Task: estimate the r2SCAN meta-GGA result for Cu2Fe5Ni (R-3m, no. 166).
Answer: density of states N(E) averaged over approximately E_F ± 0.2 eV 0.849 states/eV per atom, spin polarization near the Fermi level -65.90 % and maximum local spin moment 2.995 μ_B

Task: estimate the MS-PBEl result for 2H-tantalum diselenide (+2.4% uniaxial strain along [1-100]).
Answer: density of states N(E) averaged over approximately E_F ± 0.2 eV 0.788 states/eV per atom

Task: estimate the DFT (PBEsol) result for Pt3Ti2 (Immm, no. 71).
Answer: density of states N(E) averaged over approximately E_F ± 0.2 eV 0.817 states/eV per atom

Task: estimate the WC result for GaSi3Sr4 (Pmm2, no. 25) (+1% uniaxial strain along [001], other dimensions held).
Answer: density of states N(E) averaged over approximately E_F ± 0.2 eV 0.357 states/eV per atom

Task: estimate the SOGGA11 result for AgNiSn2U2 (P-6m2, no. 187).
Answer: density of states N(E) averaged over approximately E_F ± 0.2 eV 1.627 states/eV per atom and maximum local spin moment 0.000 μ_B

Task: estimate the r2SCAN meta-GGA result for CoPd3 (Pmmn, no. 59).
Answer: density of states N(E) averaged over approximately E_F ± 0.2 eV 0.897 states/eV per atom, spin polarization near the Fermi level -64.23 % and maximum local spin moment 2.337 μ_B
In the lab, CoPd3 (phase not stated) shows an ordered moment of 1.92 μB (for Co, neutron diffraction).

Q: What does r2SCAN+SOC give for HfN2V2 (Immm, no. 71)?
A: The density of states N(E) averaged over approximately E_F ± 0.2 eV is 0.598 states/eV per atom.

Q: What does r2SCAN meta-GGA give for Pd2Si2Sr (P4/nmm, no. 129)?
A: The density of states N(E) averaged over approximately E_F ± 0.2 eV is 0.436 states/eV per atom.

Q: What does BEEF-vdW give for Zr3NbAl2C2 (P3m1)?
A: The density of states N(E) averaged over approximately E_F ± 0.2 eV is 0.387 states/eV per atom.

Task: estimate the DFT (PBEsol) result for Sn2Cd3SeTe4 (I4mm).
Answer: density of states N(E) averaged over approximately E_F ± 0.2 eV 0.203 states/eV per atom

Q: What does LAK give for Ir2LaSiSn (I4mm, no. 107) (on the lattice of LaIr2GeSi)?
A: The density of states N(E) averaged over approximately E_F ± 0.2 eV is 0.305 states/eV per atom.

Q: What does N12 give for CdPd6Sb (P4/mmm, no. 123) (on the lattice of Pd6InSb)?
A: The density of states N(E) averaged over approximately E_F ± 0.2 eV is 0.643 states/eV per atom.

Task: estimate the r2SCAN-L result for SSc3 (Cmcm, no. 63) (-3% uniaxial strain along [010]).
Answer: density of states N(E) averaged over approximately E_F ± 0.2 eV 1.011 states/eV per atom

Task: estimate the DFT (PBEsol) result for Ag2PtSn4 (C2/m, no. 12).
Answer: density of states N(E) averaged over approximately E_F ± 0.2 eV 0.326 states/eV per atom, Hill shear modulus 28.92 GPa, E_VRH 78.03 GPa, Voigt-Reuss-Hill Poisson ratio ν_VRH 0.349, polycrystalline P-wave velocity 3.603 km/s and speed of sound (shear waves, polycrystal) 1.735 km/s

Task: estimate the HSE06 hybrid DFT result for Fe2NNiPt (P4/mmm, no. 123).
Answer: density of states N(E) averaged over approximately E_F ± 0.2 eV 0.277 states/eV per atom, spin polarization near the Fermi level -44.17 % and maximum local spin moment 3.168 μ_B

Q: What does r2SCAN+SOC give for Mn3Si (Pm-3n) (remark: doubtful: the run may have ended in a false, metastable or unconverged electronic or spin state)?
A: The density of states N(E) averaged over approximately E_F ± 0.2 eV is 0.760 states/eV per atom, the maximum local spin moment is 1.776 μ_B and the largest absolute orbital contribution to an atom's magnetic moment is 0.016 μ_B.
Experiment gives Mn3Si (Heusler type, Fm-3m) an ordered moment of 2 μB (for Mn, Mn I site, approximate).

Q: What does r2SCAN meta-GGA give for BaCuZn2 (Cmcm, no. 63) (+0.75% uniaxial strain along [100])?
A: The density of states N(E) averaged over approximately E_F ± 0.2 eV is 0.470 states/eV per atom, the energy relative to the unstrained structure is 0.367 meV/atom and the σ (uniaxial, tension positive) is 0.467 GPa.

Q: What does revTPSS give for Al4Co2TaTi (Pmm2, no. 25) (+1.5% biaxial strain in the (010) plane)?
A: The density of states N(E) averaged over approximately E_F ± 0.2 eV is 0.452 states/eV per atom.

Q: What does rMS-RPBEl give for FeRh5 (P4/mmm, no. 123) (at 15 GPa) (remark: not the ground state)?
A: The density of states N(E) averaged over approximately E_F ± 0.2 eV is 1.086 states/eV per atom, the spin polarization near the Fermi level is 3.41 % and the maximum local spin moment is 2.522 μ_B.

Task: estimate the PBEsol+SOC result for FeMnSe2 (P-4m2, no. 115).
Answer: density of states N(E) averaged over approximately E_F ± 0.2 eV 0.692 states/eV per atom, maximum local spin moment 2.023 μ_B and largest absolute orbital contribution to an atom's magnetic moment 0.051 μ_B

Q: What does DFT (PBEsol) give for iron (Fm-3m, no. 225) (+0.5% uniaxial strain along [111])?
A: The density of states N(E) averaged over approximately E_F ± 0.2 eV is 1.639 states/eV per atom, the Fermi velocity averaged over the Fermi surface is 3.757 10⁵ m/s, the spin polarization near the Fermi level is -8.79 %, the energy relative to the unstrained structure is 0.391 meV/atom and the σ (uniaxial, tension positive) is 2.973 GPa.

Q: What does MS-B86bl give for Nb5Te4 (I4/m, no. 87) (+3% uniaxial strain along [001], other dimensions held) (remark: doubtful: the average over energy may be far from the value at the Fermi level itself, and can even change the other way)?
A: The density of states N(E) averaged over approximately E_F ± 0.2 eV is 0.621 states/eV per atom.

Q: What does r2SCAN meta-GGA give for Sr3Cu2O5 (Immm)?
A: The density of states N(E) averaged over approximately E_F ± 0.2 eV is 0.225 states/eV per atom.

Q: What does HSE06 hybrid DFT give for AgPdSn (P4/nmm, no. 129)?
A: The density of states N(E) averaged over approximately E_F ± 0.2 eV is 0.304 states/eV per atom.

Q: What does DFT (PBEsol) give for NiAl2 (C2/m) (-0.75% biaxial strain in the (100) plane)?
A: The density of states N(E) averaged over approximately E_F ± 0.2 eV is 0.432 states/eV per atom, the energy relative to the unstrained structure is 1.196 meV/atom and the average in-plane normal stress (+ tensile, − compressive) is -1.713 GPa.

Q: What does AM05 give for CrNi6Si (P4/mmm, no. 123)?
A: The density of states N(E) averaged over approximately E_F ± 0.2 eV is 0.952 states/eV per atom, the spin polarization near the Fermi level is 62.80 % and the maximum local spin moment is 1.664 μ_B.

Task: estimate the DFT (PBEsol) result for tungsten phosphide (P63/mmc, no. 194).
Answer: density of states N(E) averaged over approximately E_F ± 0.2 eV 0.740 states/eV per atom

Task: estimate the r2SCAN meta-GGA result for FeIn4 (Im-3m).
Answer: density of states N(E) averaged over approximately E_F ± 0.2 eV 0.726 states/eV per atom

Q: What does r2SCAN meta-GGA give for C4Nb2Zr3 (C2/m, no. 12) (on the lattice of Ti3Nb2C4)?
A: The density of states N(E) averaged over approximately E_F ± 0.2 eV is 0.285 states/eV per atom.

Task: estimate the mBEEF result for Ga2SZr4 (C2/m, no. 12).
Answer: density of states N(E) averaged over approximately E_F ± 0.2 eV 0.701 states/eV per atom

Q: What does DFT-LDA give for Ta2Nb2CN3 (Cm)?
A: The density of states N(E) averaged over approximately E_F ± 0.2 eV is 0.327 states/eV per atom.

Q: What does r2SCAN meta-GGA give for CuF6Tc (R-3, no. 148) (remark: doubtful: the average over energy may be far from the value at the Fermi level itself, and can even change the other way)?
A: The density of states N(E) averaged over approximately E_F ± 0.2 eV is 1.492 states/eV per atom.